Simulation summary

## single W atom adsorbed at the B step edge (triangular microfacet) of Re(0001)
transition-state theory on PBEsol with r²SCAN+rVV10's prefactor results
remark: the same calculation in r2SCAN+rVV10 missed its lab check on barriers
periphery-diffusion hopping rate per path along the foot of the step at 25 °C: 40000 s⁻¹
periphery-diffusion hopping rate per path along the foot of the step at 100 °C: 1.4e+06 s⁻¹
periphery-diffusion hopping rate per path along the foot of the step at 250 °C: 8e+07 s⁻¹
periphery-diffusion hopping rate per path along the foot of the step at 400 °C: 7.6e+08 s⁻¹

## wurtzite AlN (P63mc), Os on Al's site, net spin 0 μB at charge +1 and 1 μB at charge 0
DD-r²SCAN results
configuration-coordinate difference ΔQ between the q = +1 and q = 0 equilibrium geometries: 1.42 amu^½ Å
ΔR_max between charge states +1 and 0: 0.14 angstrom

## nickel at the Σ3 (112)[1-10] symmetric tilt grain boundary in fcc aluminum, 1 solute atom per 0.78 nm²
PBEsol results
remark: the same calculation in r2SCAN missed its lab check; may depend on the cell's size
solute segregation energy to the lowest-energy site from a substitutional site in bulk Al (negative if bound): -0.67 eV

## fluorinated monoclinic HfO2(-111) surface with 18.3 F atoms per nm², one impact of a neutral 25 eV Ar atom, incident along the normal, on a line that passes 1.88 Å from F 1.8 Å above the top and 1.18 Å from F 1.2 Å above the top, slab at 0 K, at the moment of the greatest force on the projectile
r²SCAN molecular dynamics results
remark: the total energy wasn't well conserved; one trajectory, not a mean
kinetic energy (KE) of the impinging particle: 15.34 eV

## diamond cubic silicon (Fd-3m), complex formed by an interstitial C atom and a Pt substitutional, spin magnetic moments of 0 and 1 μB in charge states 0 and -1, respectively, metastable in charge state 0
DD-r²SCAN results
remark: the same atoms are lower as another defect
(0/−1) acceptor level above the valence band: 0.43 eV
(0/−1) acceptor level below the conduction band: 0.72 eV

## Ti-doped polar orthorhombic HfO2 (Pca2₁) with Ti on 12.5% of cation sites, polar-phase (111) in-plane lattice, ε_∥ = -2%, this phase in its lowest-energy epitaxial orientation, single quasirandom Hf28Ti4O64 supercell
r²SCAN results
remark: not checked against measurements
computed electronic band gap (counting any defect levels): 3.39 eV

## 4H-silicon carbide, complex formed by substitutional Cl on the C site and antisite C on the Si sublattice, minimum-energy configuration at every charge state
HSE06 results
remark: not checked against measurements
Ω_rel for q = +1 with E_F at the valence-band maximum: 1.3 Å³
Ω_rel for q = +1 with E_F at the conduction-band minimum: 1.7 Å³
strain derivative of the defect formation energy, dE_f/dε, for biaxial tension in the (001) plane, q = +1, E_F at the VBM: -129 meV/%
strain sensitivity of the defect formation energy under [100] uniaxial tensile stress, signed minimum over orientations (q = +1, Fermi level at VBM): -96 meV/%
max ∂E_form/∂ε for [100] uniaxial stress, tension positive, maximum taken over orientations, charge state q = +1, ε_F = VBM: 39 meV/%

## SiH4* ⟶ SiH3* + H* on a 15.8 nm⁻² Si-precovered, Si-terminated PtSi(011) surface (b < a < c), 1.58 nm² of surface per periodic cell
harmonic transition-state theory on optB88-vdW//rev-vdW-DF2 results
remark: the same calculation in rev-vdW-DF2 missed its lab check on clean surfaces' barriers; the search may have missed a lower arrangement of the layer
decadic logarithm of the forward rate coefficient in s⁻¹ at 200 °C: 5.8
decadic logarithm of the forward rate coefficient in s⁻¹ at 300 °C: 6.8
decadic logarithm of the forward rate coefficient in s⁻¹ at 400 °C: 7.4
reactive sticking coefficient at 300 °C (log10): -4.5